Simulation summary

MACE-MPA-0 (machine-learned potential) run on Ba2O6RuTa (No. 123), -3% uniaxial strain along [100] finished: strain energy Es = 8.472 meV per atom, uniaxial stress (+ tensile, − compressive) = -6.692 GPa